[PBEsol+SOC] Mn₂FeSi (P4/mmm): DOS near EF (about ±0.2 eV) = 0.708 states/eV per atom, largest atomic spin magnetic moment = 1.908 μ_B, largest absolute orbital contribution to an atom's magnetic moment = 0.047 μ_B